DFT results

Within r²SCAN, Pd<sub>5</sub>Pt<sub>5</sub>Al<sub>2</sub> (space group C2/m, no. 12) is found to have a resistivity × MFP, worst axis of 20.9 ×10⁻¹⁶ Ω m².